First-principles data

| Crystal | Case | Functional | Remark | Result |
|---|---|---|---|---|
| diamond-type C(111)/Ta(110) interface | - | r2SCAN+rVV10 | this method failed its lab check | work of separation 3.02 J/m^2; metal–substrate work of adhesion W$_{a}$ (not exceeding 2σ_metal) 3.02 J/m^2; angle of contact 87 ° |
| 3C-SiC–a-Ti$_{0.9}$Sn$_{0.1}$O$_{2}$ interface | - | r2SCAN with hybrid band edges | a learned potential made the glass; this method failed its lab check | conduction-edge offset (insulator relative to the semiconductor) 0.736 eV; valence-edge offset (hole barrier) 1.734 eV |
| CaSnO$_{3}$(001)/Ir(111) interface | - | r2SCAN+rVV10 with HSE06 band edges | - | electron barrier height 1.22 eV |
| In0.25Al0.75Sb/InAs on InAs(001) | - | HSE06 + spin-orbit coupling | - | conduction-band edge of the second layer above that of the first layer -1.352 eV; valence-band edge of the first layer above that of the second layer 0.426 eV; theoretical energy gap of the first layer 1.226 eV; theoretical energy gap of the second layer 0.300 eV |
| GdSi/InAlAs$_{2}$(110) interface | - | r2SCAN with HSE06 band edges | this method failed a lab check: a barrier's change between two contacts on one III–V crystal; this method failed a lab check: a barrier's change between two nitrides or other such compounds on Si or Ge; 4f levels left out | electron barrier height 0.51 eV; hole barrier height 0.85 eV |
| CrB(010) (Cmcm)/MgGeO$_{3}$(110) (C2/c) interface | - | r2SCAN+rVV10 | this method failed a lab check: work of separation | work of separation 1.53 J/m^2 |
| TaAl$_{3}$/AlGaAs$_{2}$(110) interface | - | r2SCAN with HSE06 band edges | this method failed its lab check | electron barrier height 0.66 eV; hole barrier height 1.08 eV |
| Fm-3m HfN(100) on R-3m NaYS2(10-11) | - | r2SCAN+rVV10 with HSE06 band edges | this method failed a lab check: a barrier's change between two metals on one substrate | electron barrier height 0.23 eV; hole barrier height 2.95 eV |
| Sb$_{2}$Te$_{3}$(0001) (R$\bar{3}$m)/SrGeTeO$_{6}$(11$\bar{2}$2) (P312) interface | - | r2SCAN+rVV10 | - | work of separation 0.30 J/m^2; d$_{min}$ (film–substrate) 3.04 Å; dipole-induced potential shift at the interface -0.51 eV |
| PtCoO$_{2}$(01$\bar{1}$2)/Rh(111) interface | - | r2SCAN+rVV10 | - | work of separation 2.67 J/m^2; metal–substrate work of adhesion W$_{a}$ (not exceeding 2σ_metal) 2.67 J/m^2; angle of contact 90 °; equilibrium interface separation d$_{eq}$ 1.93 Å |
| P63/mmc Ta2AlC(0001) on R-3c Ga2O3(01-12) | - | r2SCAN+rVV10 | this method failed a lab check: work of separation | work of separation 3.23 J/m^2 |
| Fm-3m K2SnCl6(111) on P63/mmc InGaO3(0001) | - | r2SCAN+rVV10 with HSE06 band edges | - | valence-band edge of the film above that of the substrate -0.19 eV; conduction-band edge of the film above that of the substrate 0.21 eV |
| Hf(10$\bar{1}$0) (P6$_{3}$/mmc) on HfZrO$_{4}$(001) (P$\bar{1}$) [baddeleyite (001)] | - | r2SCAN+rVV10 with HSE06 band edges | this method failed a lab check: a barrier's change between two metals on one substrate | electron barrier height 0.73 eV; hole barrier height 4.64 eV |
| CoSi/AlAs(001) interface | - | DFT (r2SCAN) | - | interfacial energy 1.87 J/m^2 |
| C substituting for Ge at the NiGe(101)/Ge(111) interface | 1.79 × 10¹⁴ atoms per square centimeter | DFT (r2SCAN) | another sort of site lies lower; the Fermi level reaches a band edge; a lone dopant may differ; an idealized interface; this method failed its lab check | Δφ$_{Bn}$, doped minus clean interface 0.10 eV |
| Sb$_{2}$Se$_{3}$(100) (Pnma)/LaOF(100) (P4/nmm) interface | - | r2SCAN+rVV10 | - | work of separation 0.45 J/m^2; d$_{min}$ (film–substrate) 2.28 Å; dipole-induced potential shift at the interface 1.76 eV |